An O atom (in C3H7AlO; bonded to C and Al; accepting an H bond from O) of the adsorbed product of the step O-H* + O-AlMe(OiPr)* → (O)2Al(OiPr)* + CH4 (earlier: AlMe2(OiPr) monomer binds at O-H and loses Me as CH4) on a-SiO₂ (4.1 OH/nm²) (0.69 nm⁻² coverage) was studied in PBEsol ΔSCF on r2SCAN+rVV10 geometries (remark: not checked against measurements; one small patch, and a learned potential made the glass; the surface is metastable, as it has a lower form; the product may have lower forms), where its core-level O 1s binding-energy shift (relative to O bonded to C and Al in gaseous AlMe2(OiPr)) equals 0.69 eV.

An O atom (neighbours Ga at 1.86 Å (which has 5 O), Ga at 1.90 Å (5 O), Zn at 2.00 Å (5 O)) in Ga-Zn-O in the amorphous phase (Ga:Zn at. ratio 2:1) (quenched, defect-free, sample ID 1) was studied in HSE06 ΔSCF on r2SCAN geometries (remark: not checked against measurements; a learned potential made the glass), where its core-level O 1s binding-energy shift (relative to its element's mean in the defect-free film) equals -0.79 eV.

Within r2SCAN ΔSCF, an O atom (of a hydroxyl; neighbours In at 2.19 Å (which has 5 O), In at 2.19 Å (6 O), In at 2.30 Å (5 O); H at 0.974 Å; 0.97 Å from the defect) at an O vacancy holding two H (charge +2; as one H on metal and a hydroxyl; the missing O was bonded to 2 In and 1 Zn; nearest metals In at 2.1 Å, Zn at 2.1 Å, In at 2.2 Å, Ga at 2.9 Å and Zn at 3.4 Å) in melt-quenched amorphous InGaZnO₄ (quench rate 3 K/ps) (remark: a learned potential made the glass; without the cell's charged background, about 0.2 eV higher per unit of positive charge) is found to have a core-level O 1s binding-energy shift (relative to its element's mean in the defect-free film) of 1.74 eV.

A Si dopant on an Y site (SiY) in bixbyite Y₂O₃ (charge +1, on the Y site with 6 O at 2.25 to 2.33 Å, atom: O with 3 Y at 2.14 to 2.16 Å, 3.0 Å from the defect) was studied in PBEsol ΔSCF on r2SCAN geometries (remark: such values missed their lab check), where its core-level O 1s binding-energy shift (relative to the perfect crystal) equals -0.31 eV.

An O atom (in OH; bonded to H, and to 2 W of the surface) of reacted MeSO3H (split into CH3O2S (on W) and OH (on W)) on bare W(110) surface (0.88 nm⁻² coverage) was studied in r2SCAN ΔSCF on r2SCAN+rVV10 geometries (remark: not checked against measurements; other products may be lower), where its core-level O 1s binding-energy shift (relative to O bonded to H and S in gaseous MeSO3H, after adding the adsorbate-free surface's work function) equals -3.87 eV, its initial-state part of the O 1s shift (relative to O bonded to H and S in gaseous MeSO3H, after adding the adsorbate-free surface's work function) equals -0.14 eV and its final-state (screening) part of the O 1s shift (relative to O bonded to H and S in gaseous MeSO3H, after adding the adsorbate-free surface's work function) equals -3.73 eV.

Within LAK ΔSCF on r2SCAN geometries, an O atom (neighbours Ga at 1.83 Å (which has 4 O), In at 2.19 Å (5 O), In at 2.21 Å (6 O), In at 2.58 Å (6 O)) in amorphous In-Ga-Zn oxide (In:Ga:Zn = 2:1:1) (defect-free, quenched sample 5) (remark: not checked against measurements; a learned potential made the glass) is found to have a core-level O 1s binding-energy shift (relative to its element's mean in the defect-free film) of -0.02 eV.

An O atom (neighbours Zn at 1.94 Å (which has 4 O), In at 2.03 Å (5 O), Zn at 2.06 Å (4 O), Zn at 2.09 Å (6 O); 2.53 Å from the defect) at interstitial H (charge -1; as H on metal; nearest metals Zn at 1.7 Å, Zn at 1.7 Å, Zn at 2.9 Å, In at 2.9 Å and Zn at 3.1 Å) in amorphous In-Zn oxide (In:Zn = 1:3) was studied in HSE06 ΔSCF on r2SCAN geometries (remark: not checked against measurements; a learned potential made the glass; usually not the lowest form at this charge; without the cell's charged background, about 0.2 eV higher per unit of positive charge), where its core-level O 1s binding-energy shift (relative to its element's mean in the defect-free film) equals -0.54 eV.

Within HSE06 ΔSCF, an O atom (bonded to 2 Hf at 2.10 to 2.31 Å and 2 Zr at 2.13 to 2.25 Å; 2.8 Å into the orthorhombic Hf0.5Zr0.5O2 from the interface) in a stack of orthorhombic Hf0.5Zr0.5O2(100) on amorphous SiO2 (remark: atoms' shifts narrowly missed their lab check; one small model of the interface; the alloy is an ordered stand-in) is found to have a core-level O 1s binding-energy shift (relative to the mean line inside the orthorhombic Hf0.5Zr0.5O2) of 0.13 eV.

Within r2SCAN ΔSCF on r2SCAN+rVV10 geometries, an O atom (bonded to C, and to Zr of the surface; accepting an H bond from O) of intact adsorbed acetylacetone (enol) on clean (1̄11) face of ZrO₂ in the monoclinic phase (0.75 nm⁻² coverage) (remark: not checked against measurements; at best metastable, as a reacted form is lower) is found to have a core-level O 1s binding-energy shift (relative to O bonded to C in gaseous Hacac) of -1.27 eV, an initial-state part of the O 1s shift (relative to O bonded to C in gaseous Hacac) of 0.19 eV and a final-state (screening) part of the O 1s shift (relative to O bonded to C in gaseous Hacac) of -1.46 eV.

A Ti dopant on a Hf site (TiHf) in monoclinic HfO₂ (#14) (charge 0, atom: O with 3 Hf at 2.12 to 2.20 Å and 1 Ti at 2.31 Å, 2.3 Å from the defect) was studied in HSE06 ΔSCF on r2SCAN geometries (remark: such values missed their lab check), where its core-level O 1s binding-energy shift (relative to the same site in the perfect crystal) equals -0.26 eV and its core-level O 1s binding-energy shift (relative to the mean over O's sites in the perfect crystal) equals 0.00 eV.

Within HSE06 ΔSCF on r2SCAN geometries, an O atom (neighbours Ga at 1.84 Å (which has 4 O), Ga at 1.88 Å (5 O), Ga at 2.07 Å (5 O)) in In-Ga-O in the amorphous phase (In:Ga at. ratio 1:5) (quenched, defect-free, sample ID 1) (remark: not checked against measurements; a learned potential made the glass) is found to have a core-level O 1s binding-energy shift (relative to its element's mean in the defect-free film) of -0.60 eV.

Within r2SCAN ΔSCF, an O atom (neighbours Ga at 1.84 Å (which has 4 O), Ga at 1.85 Å (4 O), Zn at 1.97 Å (4 O)) in amorphous In-Ga-Zn oxide (In:Ga:Zn = 1:3:2) (defect-free, quenched sample 2) (remark: not checked against measurements; a learned potential made the glass) is found to have a core-level O 1s binding-energy shift (relative to its element's mean in the defect-free film) of 0.58 eV.

The vacancy-H pair (Va_O–Hᵢ) in α-quartz GeO₂ (charge +1, atom: O with 1 H at 1.01 Å and 2 Ge at 1.87 to 1.95 Å, 1.0 Å from the defect) was studied in r2SCAN ΔSCF (remark: such values missed their lab check), where its core-level O 1s binding-energy shift (relative to the perfect crystal) equals 2.55 eV, its initial-state part of the O 1s shift (relative to the perfect crystal) equals 2.43 eV and its final-state (screening) part of the O 1s shift (relative to the perfect crystal) equals 0.12 eV.

An O atom (neighbours In at 2.13 Å (which has 6 O), In at 2.18 Å (3 O), In at 2.22 Å (5 O), In at 2.32 Å (5 O); 2.04 Å from the defect) at an O vacancy holding one H (charge -1; as H on metal; the missing O was bonded to 3 In and 1 Zn; nearest metals In at 1.8 Å, In at 2.0 Å, Zn at 2.1 Å, In at 3.2 Å and In at 3.4 Å) in amorphous In-Zn oxide (In:Zn = 2:1) was studied in LAK ΔSCF on r2SCAN geometries (remark: not checked against measurements; a learned potential made the glass; it may ionize in a larger cell; metals trap two of the electrons, and in HSE06 such forms are almost never as stable as charge +1; includes a lasting rearrangement of the glass; without the cell's charged background, about 0.2 eV higher per unit of positive charge), where its core-level O 1s binding-energy shift (relative to its element's mean in the defect-free film) equals -0.29 eV.

An O atom (bonded to 2 Si at 1.69 to 1.70 Å and 1 Hf at 2.33 Å; 0.6 Å into the amorphous SiO2 from the interface) in a stack of monoclinic HfO₂(001)/amorphous SiO₂ stack was studied in r2SCAN ΔSCF on HSE06 geometries (remark: atoms' shifts narrowly missed their lab check; one small model of the interface; includes this model's interface dipole), where its core-level O 1s binding-energy shift (relative to the mean line inside the monoclinic HfO2) equals 2.14 eV.

Within HSE06 ΔSCF on r2SCAN geometries, an O atom (neighbours Ga at 1.87 Å (which has 5 O), Zn at 1.97 Å (4 O), In at 2.23 Å (5 O), In at 2.31 Å (6 O); 2.96 Å from the defect) at an O vacancy (charge 0; the missing O was bonded to 2 In and 2 Zn; nearest metals Zn at 1.6 Å, Zn at 1.7 Å, In at 1.9 Å, In at 2.6 Å and Ga at 3.4 Å) in amorphous oxide with a metal composition of In:Ga:Zn = 2:1:2 (remark: not checked against measurements; a learned potential made the glass) is found to have a core-level O 1s binding-energy shift (relative to its element's mean in the defect-free film) of 0.01 eV.

Within HSE06 ΔSCF, an O atom (bonded to 1 Ga at 1.97 Å, 1 Zn at 2.09 Å and 2 In at 2.11 to 2.45 Å; 1.2 Å from the defect's centre; 6.8 Å into the amorphous InGaZnO4 from the interface) at an O vacancy (charge +2; 6.4 Å into the amorphous InGaZnO4 from the interface) in a stack of amorphous Al2O3 on amorphous InGaZnO4 (remark: atoms' shifts narrowly missed their lab check; one small model of the interface; includes a wider rearrangement of the stack; atoms move off their sites; the defect has rebonded away from its first site) is found to have a core-level O 1s binding-energy shift (relative to the same atom without the defect) of 1.22 eV.

Within PBEsol ΔSCF on r2SCAN+rVV10 geometries, an O atom (bonded to Mo) of intact adsorbed MoO2Cl2 on Ir(111) with a quarter monolayer of O adsorbed at fcc hollows in a (2×2) pattern (0.98 nm⁻² coverage) (remark: not checked against measurements; a bond of the surface opens) is found to have a core-level O 1s binding-energy shift (relative to O bonded to Mo in gaseous MoO2Cl2, after adding the adsorbate-free surface's work function) of -2.88 eV.

Within r2SCAN ΔSCF on r2SCAN+rVV10 geometries, an O atom (in MoO2; bonded to Mo, and to 3 Co of the surface) of the adsorbed product of the step MoO2Cl* → MoO2* + Cl* (earlier: MoO2Cl2 dissociates at its bond to Cl) on bare Co(0001) surface (1.19 nm⁻² coverage) (remark: not checked against measurements; the product may have lower forms) is found to have a core-level O 1s binding-energy shift (relative to O bonded to Mo in gaseous MoO2Cl2, after adding the adsorbate-free surface's work function) of -3.07 eV, an initial-state part of the O 1s shift (relative to O bonded to Mo in gaseous MoO2Cl2, after adding the adsorbate-free surface's work function) of -0.12 eV and a final-state (screening) part of the O 1s shift (relative to O bonded to Mo in gaseous MoO2Cl2, after adding the adsorbate-free surface's work function) of -2.95 eV.

An O atom (bonded to 3 Al at 1.77 to 1.97 Å; 2.8 Å from the defect's centre; 2.6 Å into the amorphous Al2O3 from the interface) at an O vacancy (charge 0; 4.2 Å into the amorphous Al2O3 from the interface) in a stack of non-crystalline Al₂O₃ layer over a non-crystalline In₃GaZn₂O₈ underlayer was studied in r2SCAN ΔSCF on HSE06 geometries (remark: atoms' shifts narrowly missed their lab check; one small model of the interface; includes this model's interface dipole), where its core-level O 1s binding-energy shift (relative to the mean line inside the amorphous In3GaZn2O8 without the defect) equals 1.02 eV.

A hydroxyl's O at interstitial H (charge -1; with two electrons trapped on metals) in amorphous Ga-Zn oxide (Ga:Zn = 5:1) was studied in HSE06 ΔSCF on r2SCAN geometries (remark: a learned potential made the glass; without the cell's charged background, about 0.2 eV higher per unit of positive charge; some sites may ionize in a larger cell; some sites include a lasting rearrangement of the glass; most sites are probably less stable than at charge +1), where its core-level O 1s binding-energy shift (relative to its element's mean in the defect-free film, mean over 8 sites) equals 0.96 eV, its core-level O 1s binding-energy shift (relative to its element's mean in the defect-free film, lowest of 8 sites) equals -0.17 eV, its core-level O 1s binding-energy shift (relative to its element's mean in the defect-free film, highest of 8 sites) equals 1.72 eV, its core-level O 1s binding-energy shift (relative to its element's mean in the defect-free film, mean over the 4 sites where it's bonded to 2 Ga) equals 1.30 eV and its core-level O 1s binding-energy shift (relative to its element's mean in the defect-free film, mean over the 3 sites where it's bonded to 1 Ga and 1 Zn) equals 0.26 eV.

An O atom (of a hydroxyl; neighbours Zn at 1.94 Å (which has 4 O), In at 2.06 Å (3 O); H at 1.015 Å; 1.01 Å from the defect) at interstitial H (charge -1; as a hydroxyl; nearest metals Zn at 2.2 Å, Zn at 2.3 Å, In at 2.5 Å, Zn at 2.7 Å and Zn at 2.9 Å) in amorphous In-Ga-Zn oxide (In:Ga:Zn = 1:1:4) was studied in HSE06 ΔSCF on r2SCAN geometries (remark: a learned potential made the glass; metals trap two of the electrons, and in HSE06 such forms are almost never as stable as charge +1; includes a lasting rearrangement of the glass; without the cell's charged background, about 0.2 eV higher per unit of positive charge), where its core-level O 1s binding-energy shift (relative to its element's mean in the defect-free film) equals 0.52 eV.

Within LAK ΔSCF on r2SCAN geometries, an O atom (neighbours Ga at 1.84 Å (which has 4 O), In at 2.09 Å (5 O), In at 2.14 Å (6 O)) in amorphous oxide with a metal composition of In:Ga:Zn = 5:1:3 (quenched, defect-free, sample ID 2) (remark: not checked against measurements; a learned potential made the glass) is found to have a core-level O 1s binding-energy shift (relative to its element's mean in the defect-free film) of 0.34 eV.

An O atom (bonded to 2 Si at 1.62 to 1.64 Å with an angle of 145°; 4.3 Å from the defect's centre; 0.9 Å into the amorphous SiO2 from the interface) at an O vacancy (charge 0; 0.9 Å into the Si from the interface) in a stack of SiO₂/Si(001) (model 2) was studied in PBEsol ΔSCF on HSE06 geometries (remark: atoms' shifts narrowly missed their lab check; one small model of the interface), where its core-level O 1s binding-energy shift (relative to the same atom without the defect) equals 0.03 eV, its initial-state part of the O 1s shift (relative to the same atom without the defect) equals 0.03 eV and its final-state (screening) part of the O 1s shift (relative to the same atom without the defect) equals 0.00 eV.